First-principles data

Task: estimate the harmonic transition-state theory on r²SCAN+rVV10//rev-vdW-DF2 result for the fragmentation of surface-bound SiH3CH3 into CH3 and SiH3 adsorbates on Si-terminated Mo3Si(110) after preadsorption of 5.9 × 10¹⁴ I atoms/cm² (1.35 nm² of surface per periodic cell) (remark: the same calculation in rev-vdW-DF2 missed its lab check on clean surfaces' barriers; an adsorbed state may be short-lived; the layer rearranges into a higher form than its reference, and a lower one may exist).
Answer: log10 of the backward rate constant in s⁻¹ (300 °C, per site at unit coverages) 10.3

Task: estimate the G0W0@ωB97X-D3(BJ)//ωB97X-D3(BJ) result for gaseous CuH(vtms) (name: hydrido(vinyltrimethylsilane)copper) (remark: not checked against measurements).
Answer: binding energy of occupied level 13 (counted from the highest, with levels of like energy grouped) 15.1 eV, binding energy of occupied level 14 (counted from the highest, with levels of like energy grouped) 15.9 eV, binding energy of occupied level 15 (counted from the highest, with levels of like energy grouped) 16.9 eV, binding energy of occupied level 16 (counted from the highest, with levels of like energy grouped) 19.9 eV, binding energy of occupied level 17 (counted from the highest, with levels of like energy grouped) 22.3 eV and binding energy of occupied level 18 (counted from the highest, with levels of like energy grouped) 23.2 eV

Q: What does RPBE give for W (bcc) sigma-5 (210)[001] symmetric tilt boundary containing Ag (one segregated atom for every 0.90 nm² of boundary) (remark: only its sign in r2SCAN was checked against measurements)?
A: The Rice-Wang change in the work of separation per solute atom (negative if embrittling) (solute at its most stable site on either fracture surface) is -2.05 eV.

Task: estimate the HSE06 ΔSCF result for an O atom (bonded to 2 Si at 1.59 to 1.60 Å with an angle of 168°; 4.0 Å from the defect's centre; 2.9 Å into the amorphous SiO2 from the interface) at a Si dangling bond (backed by three Si, a model of the Pb1 centre) with added F (charge 0; at the interface) in a stack of N-incorporated SiO2 on Si(001) (remark: atoms' shifts narrowly missed their lab check; one small model of the interface).
Answer: core-level O 1s binding-energy shift (relative to the mean line inside the amorphous SiO2 without the defect) 0.16 eV

Q: What does r²SCAN ΔSCF on r²SCAN+rVV10 geometries give for a Si atom (in a molecule with no bond to the surface; bonded to 2 C and 2 Cl) of intact adsorbed SiMe2Cl2 on am-SiO2 with a surface OH concentration of 4.1 per nm² (surface coverage 0.69 nm⁻²) (remark: its lab check passed, but had no case like this; one small patch, and a learned potential made the glass; the surface is metastable, as it has a lower form)?
A: The core-level Si 2p3/2 binding energy (from the vacuum level of the adsorbate-free surface, calibrated to one measured line) is 107.72 eV, the core-level Si 2p3/2 binding-energy shift (relative to the substrate's own line) is -1.14 eV, the initial-state part of the Si 2p3/2 shift (relative to the substrate's own line) is -0.75 eV and the final-state (screening) part of the Si 2p3/2 shift (relative to the substrate's own line) is -0.39 eV.

Task: estimate the rev-vdW-DF2 on r²SCAN+rVV10 geometries result for one Ar atom in a-CaMgSi2O6 (at one cell's bottleneck, in a ring of 1 Ca, 2 Mg, 3 Si and 6 O atoms, centred 1.53 Å from the nearest atom of the undisturbed glass, closest contact Ar to O 2.50 Å) (remark: not checked against measurements; a learned potential made the glass; bonds of the glass change).
Answer: barrier to permeation (highest point of the easiest path through the glass, relative to the free gas) 3.62 eV and barrier to diffusion (highest point of the easiest path through the glass, relative to the lowest site) 2.81 eV

Q: What does PBEsol ΔSCF on r²SCAN+rVV10 geometries give for an F atom (bonded to C, and to Hf of the surface) of intact adsorbed hexafluorobutadiene on bare monoclinic HfO2(-111) (coverage 0.76 per nm²) (remark: its lab check passed, but had no case like this; at best metastable, as a reacted form is lower)?
A: The core-level F 1s binding energy (from the vacuum level of the adsorbate-free surface, calibrated to one measured line) is 691.68 eV.

Task: estimate the HISS result for interstitial H near the SiO2/GaN(1-100) interface (amorphous SiO2 layer, 0.1 Å away from interface 1, bonded to 1 oxygen when the charge is +1 and to 1 silicon when it is -1) (remark: one site in one model; shallow levels aren't counted; its depth differs with its charge).
Answer: stable charge with the Fermi level at the VBM of GaN 1 e and stable charge with the Fermi level at the CBM of GaN -1 e

Q: What does PBEsol give for randomly distributed Re_Rh substitutional defects in Rh (space group Fm-3m) (2.9 defects per 100 lattice sites)?
A: The shortest distance from Re to the nearest Re is 2.68 Å, the shortest distance from Re to the nearest Rh is 2.62 Å and the shortest distance from Rh to the nearest Rh is 2.63 Å.

Task: estimate the harmonic transition-state theory on RPBE//rev-vdW-DF2 result for the dissociation of adsorbed C2H5 to adsorbed CH3 and CH2 on Si-terminated HfSi(210) (lattice constants b < c < a).
Answer: log10 of the forward rate constant in s⁻¹ (200 °C) -1.8, log10 of the forward rate constant in s⁻¹ (300 °C) 0.8, log10 of the forward rate constant in s⁻¹ (400 °C) 2.7 and log10 of the backward rate constant in s⁻¹ (300 °C, per site at unit coverages) 2.6

Task: estimate the HISS result for the nitrogen vacancy with an added hydrogen atom near the interface of Al2O3 deposited on Al0.25Ga0.75N(0001) (1.5 Å into the Al0.25Ga0.75N from its (0001) gallium-face interface with Al2O3 (interface 1)) (remark: one site in one model; the defect moves or rebonds away from this site; includes a wider rearrangement of the stack; an unsure charge correction; the passivant doesn't stay bonded at the defect; its depth differs with its charge; not checked against measurements).
Answer: binding energy (positive if bound) relative to a free H atom (charge +3 before and after) 0.38 eV, binding energy (positive if bound) relative to a free H atom (charge +2 before and after) 2.09 eV, binding energy (positive if bound) relative to a free H atom (Fermi level at the VBM of Al0.25Ga0.75N) 3.70 eV and binding energy (positive if bound) relative to a free H atom (Fermi level at mid-gap of Al0.25Ga0.75N) 1.40 eV

Task: estimate the PBEsol on HSE06 geometries result for the gallium–vacancy pair (Ga_Ge–Va_Ge) in diamond-cubic Ge (space group Fd-3m) (at the measured lattice, charge -2, spin 1/2, about Cs symmetry, nucleus: Ge with 4 Ge at 2.45 to 2.51 Å, 4.47 Å from the atom with the most spin, mean of 2 alike) (remark: probably depends on the cell's size; sensitive to the k-mesh; the isotropic part lacks core polarization).
Answer: isotropic ⁷³Ge hyperfine coupling a -3.71 MHz and axial ⁷³Ge hyperfine coupling b (A∥ = a + 2b) -0.72 MHz

Q: What does HSE06 (relaxed in HSE06) give for O_i in a-In-Zn-O (In:Zn = 1:3) (at a site where it sits at charge 0 as a peroxide ion, one O bonded to Zn at 1.94, 2.08 and 2.15 Å, the other O to Zn at 1.99, 2.14 and 2.29 Å) (remark: a learned potential made the glass; not checked against measurements, and a related check on crystals missed; one site in one model; includes a lasting rearrangement of the glass; a lower form of another sort isn't counted)?
A: The transition level below conduction band (0/-1) is -0.14 eV, the transition level below conduction band (-1/-2) is 1.29 eV and the transition level above valence band (-1/-2) is 0.83 eV.

Task: estimate the PBEsol on rescaled r²SCAN geometries result for a free-standing (11-20) slab, 0.63 nm thick, of Pd2Al3 (space group P-3m1) (3 atomic layers thick, [0001] transport direction, T = 300 K) (remark: not checked against measurements).
Answer: ballistic conductance per width 6.09 G₀/nm, ballistic conductance per cross-sectional area 0.747 ×10¹⁵ S/m², ratio to the bulk's ballistic conductance per area 1.62 and ratio to the bulk's conductivity (at the same constant relaxation time) 1.39

Q: What does r²SCAN give for C-for-O substitution with extra H near the interface of a-SiO2 capping a-InGaZnO4 (model 2) (in the amorphous InGaZnO4, 3.4 Å away from interface 2) (remark: one site in one model; includes a wider rearrangement of the stack; its depth differs with its charge; the passivant doesn't stay bonded at the defect; an unsure charge correction; not checked against measurements)?
A: The binding energy (positive if bound) relative to interstitial H 5.0 Å into the amorphous InGaZnO4 (Fermi level at the CBM of amorphous InGaZnO4) is -0.10 eV.

Task: estimate the r²SCAN+rVV10 result for a neutral N atom on As's site in clean GaAs(111)B-2×2 (1.66 nm² cell).
Answer: mean length of the N atom's bonds to the host (in an adatom's place) 1.91 Å, mean length of the N atom's bonds to the host (in the top atomic layer (a site that bears an adatom)) 2.06 Å, mean length of the N atom's bonds to the host (in the top atomic layer (a threefold site)) 1.90 Å, mean length of the N atom's bonds to the host (in the third atomic layer) 2.04 Å and mean length of the N atom's bonds to the host (in the fifth atomic layer) 2.06 Å

Q: What does r²SCAN ΔSCF give for an O atom (neighbours Ga at 1.82 Å (which has 4 O), Ga at 1.90 Å (5 O), Ga at 1.96 Å (5 O); 2.24 Å from the defect) at an O vacancy holding one H (charge +1; as H on metal; the missing O was bonded to 1 In and 3 Ga; nearest metals Ga at 1.9 Å, Ga at 2.1 Å, Ga at 2.5 Å, In at 2.5 Å and Ga at 3.2 Å) in amorphous In-Ga-Zn oxide (In:Ga:Zn = 1:4:1) (remark: not checked against measurements; a learned potential made the glass; without the cell's charged background, about 0.2 eV higher per unit of positive charge)?
A: The core-level O 1s binding-energy shift (relative to its element's mean in the defect-free film) is 0.17 eV.

Q: What does r²SCAN give for a Ga atom (with a share of the trapped electrons; neighbours O at 1.86, 1.91 and 1.95 Å; nearest metal Ga at 2.35 Å; 1.95 Å from the defect) at an O vacancy holding one H (charge -1; as H on metal; the missing O was bonded to 3 Ga; nearest metals Ga at 1.7 Å, Ga at 2.0 Å, Ga at 2.2 Å, Ga at 3.0 Å and Zn at 3.3 Å) in amorphous InGaZnO4 (cooled at 3 K/ps) (remark: not checked against measurements; a learned potential made the glass; metals trap two of the electrons, and in HSE06 such forms are almost never as stable as charge +1; without the cell's charged background, about 0.2 eV higher per unit of positive charge; with the core hole its sign may differ)?
A: The initial-state Ga 1s binding-energy shift (relative to its element's mean in the defect-free film) is 0.22 eV and the initial-state Ga 1s binding-energy shift (relative to the same atom without the defect) is -0.10 eV.

Q: What does r²SCAN give for Ni substituted for Si at the (113) twin boundary in TiSi2 (C54 structure) (2.79 at./nm² of solute, a < b < c) (remark: the solute changed the boundary's structure)?
A: The shortest Ni-Si distance is 2.26 Å, the shortest Ni-Ti distance is 2.63 Å, the Bader charge of the Ni solute is -0.95 e and the expansion normal to the boundary, relative to the clean one is -0.17 Å.

Q: What does rev-vdW-DF2 give for the decomposition of surface-bound BH3 to surface-bound BH2 and H on Ru(0001) with 23.6 coadsorbed B atoms per nm² (1.02 nm² of surface per periodic cell) (remark: this method missed its lab check on clean surfaces' barriers; the surface itself rearranges; the layer rearranges into a lower form than its reference; the layer has a lower arrangement that the search missed; the saddle has no imaginary mode on a rigid slab; counts from the reactant's rearranged layer; the top may be too high, as its layer is in a higher form than the reactant's; the search may have missed a lower arrangement of the layer)?
A: The activation barrier from the adsorbed reactant is 0.31 eV.

Task: estimate the r²SCAN on r²SCAN+rVV10 geometries result for a surface Mo atom (bonded to 10 Mo, and to C of the adsorbate; level with the adsorbate-free surface's top heavy atom; one of 2 alike) beside intact adsorbed SiPh(OMe)3 on clean Mo(110) surface (surface coverage 0.65 nm⁻²).
Answer: Bader charge of Mo (ground state) 0.10 e, Bader charge of Mo (with the core hole, counting its charge) -0.35 e and range of the initial-state Mo 3d5/2 shifts over the like atoms (highest less lowest) 0.19 eV

Q: What does rev-vdW-DF2//r²SCAN+rVV10 give for the etch step (*N)2(*NH)SiBr + HF(g) + H2O(g) → (*N)2(*NH)SiF + HBr(g) + H2O(g) (HF replacing Br, with H2O as the proton's relay) on β-Si3N4(0001) surface with 6.0 NH2 groups and 6.0 NH groups per nm² (computational cell spanning 1.50 nm² in the surface plane) (remark: not checked against measurements; a proton is already shared or passed in the adsorbed state)?
A: The co-adsorption energy of both molecules before reaction (negative if bound) is -1.41 eV.

Task: estimate the DD-PBE0 on HSE06 geometries result for the iron–zinc complex (Fe_Ga–Zn_Ga) in wurtzite GaN (space group P63mc) (charge 0, spin 2, about C1 symmetry, nucleus: Ga with 4 N at 1.94 to 1.99 Å, 3.19 Å from the atom with the most spin).
Answer: quadrupole coupling eQVzz/h of ⁶⁹Ga 13.9 MHz and net spin on the atom (in its Voronoi cell) 0.005 electrons

Task: estimate the PBEsol at r²SCAN's lattice result for the cadmium–silicon complex (Cd_In–Si_In) in cubic InP (space group F-43m) (charge 0, Cs symmetry, local vibrational mode: the 2nd highest of 8 found about its light atoms) (remark: further local modes may be missing).
Answer: harmonic wavenumber (64-site cell, one k-point) 400 cm-1